DFT results

Crystal; Symmetry; Functional; Static refractive index n(0); ε_inf; Real part of the complex refractive index at 589 nm; Long-wavelength birefringence; Optical anisotropy Δn (589 nm); Constringence
Na3AuS2; R-3c; r²SCAN shifted to the HSE06 gap; 2.05; 4.22; 2.15; 0.375; 0.431; 15